Crystal; Symmetry; Functional; Magnetic moment [Bohr magnetons per atom]
Zr12AlSn3; P4/mmm; DFT (r2SCAN); 0.00
Ba3InPu2O9 (barium indium plutonium oxide); P-3m1; DFT (r2SCAN); 0.47
Na4CrTi3S8 (sodium chromium titanium sulfide); R3m; DFT (r2SCAN); 0.00
LiCeIn2Br6 (lithium cerium indium bromide); P2_1/c; r2SCAN+U; 0.10
Li2AgHgF8 (lithium silver mercury fluoride); P-1; DFT (r2SCAN); 0.00
AsF12Rb6; R-3; DFT (r2SCAN); 0.05
HfTiZnAl; P4mm; DFT (r2SCAN); 0.27
HgNiGe2O6; C2/c; r2SCAN+U; 0.00